First-principles data

Compound  Symmetry  System  Theory  Remark  Result  expt.
rhombohedral MgPbSSe  R3m  +1.2% uniaxial strain along [0001]  PBEsol  doubtful  mean electronic dielectric constant ε∞ 10.09; polarization-averaged long-wavelength refractive index 3.176  -
Ag2BiSbO4  C2  on the lattice of K2BiSbO4  r2SCAN+D3(BJ)  -  mean electronic dielectric constant ε∞ 5.070; polarization-averaged long-wavelength refractive index 2.252  -
monoclinic K₂AgAuTe₂  C2/m  -  EV93  -  mean electronic dielectric constant ε∞ 4.824; polarization-averaged long-wavelength refractive index 2.196  -
monoclinic ordered Sn₀.₂₅Si₀.₇₅O₂  C2  +4.5% biaxial strain in the (001) plane, other dimensions held  PBEsol  -  mean electronic dielectric constant ε∞ 2.396; polarization-averaged long-wavelength refractive index 1.548  -
tetragonal ZrSiSe₄  I4₁/amd  -  PBEsol  doubtful  mean electronic dielectric constant ε∞ 12.42; polarization-averaged long-wavelength refractive index 3.524  -
trigonal ordered Rb₀.₅Na₀.₅PbP  P3m1  -  PBEsol  doubtful  mean electronic dielectric constant ε∞ 11.56; polarization-averaged long-wavelength refractive index 3.401  -
monoclinic NaSbO₂  C2/c  -  PBEsol  doubtful  mean electronic dielectric constant ε∞ 4.702; polarization-averaged long-wavelength refractive index 2.168  -
rhombohedral BaTiO₃  R3m  -  AK13  -  mean electronic dielectric constant ε∞ 5.223; polarization-averaged long-wavelength refractive index 2.285; birefringence Δn (ne − no) -0.121  BaTiO3 (P4mm): electronic permittivity = 5.8 (square of refractive index), size of the birefringence = 0.097 (single crystal, at 450 nm); BaTiO3 (cubic): refractive index = 2.42 (single crystal, above 130 C)
cubic KBaP  F4̄3m  -  AK13  -  mean electronic dielectric constant ε∞ 4.610; polarization-averaged long-wavelength refractive index 2.147; birefringence Δn (ne − no) 0.000  -
monoclinic Sr₂SnS₃  C2/c  -  PBEsol  -  mean electronic dielectric constant ε∞ 7.476; polarization-averaged long-wavelength refractive index 2.734  -
monoclinic Cs₂HfO₃  P2₁/c  -  EV93  -  mean electronic dielectric constant ε∞ 2.838; polarization-averaged long-wavelength refractive index 1.685  -
orthorhombic Zn₃SSeTe  Imm2  -  PBEsol  doubtful  mean electronic dielectric constant ε∞ 7.747; polarization-averaged long-wavelength refractive index 2.783  -
LiBaSrO6At  F-43m  -  PBEsol  doubtful  mean electronic dielectric constant ε∞ 4.358; polarization-averaged long-wavelength refractive index 2.088  -
Cs2AgBiBr6  Fm-3m  +1% biaxial strain in the (111) plane  PBEsol  -  mean electronic dielectric constant ε∞ 5.433; polarization-averaged long-wavelength refractive index 2.331; birefringence Δn (ne − no) -0.004  -
orthorhombic Ag₂POF₅  Imm2  -  PBEsol  -  mean electronic dielectric constant ε∞ 2.422; polarization-averaged long-wavelength refractive index 1.556  -
tetragonal LiLa₂AgO₂Te₂  P4̄m2  -  EV93  -  mean electronic dielectric constant ε∞ 7.198; polarization-averaged long-wavelength refractive index 2.683; birefringence Δn (ne − no) -0.092  -